Calculated properties

bare β-Si3N4(10-10), etch step HBr(g) → Br (on 1 Si) + H (on 1 N) (HBr splitting its H-Br bond, starting over Si and N), 1.32 nm² cell by RPBE//r2SCAN+rVV10 (remark: not checked against measurements; other bonds change too) -> ΔE of the same dissociation, separated reactants to lowest-energy product found, bonding not necessarily as in the equation -3.60 eV